First-principles data

When TiO2(B) [C2/m] (-1.6% biaxial strain in the (001) plane) is calculated with Buckingham (force field), the energy difference ΔE with respect to the unstrained lattice is 7.691 meV atom⁻¹ and the direction-averaged in-plane stress σip (positive for tension) is -6.665 GPa.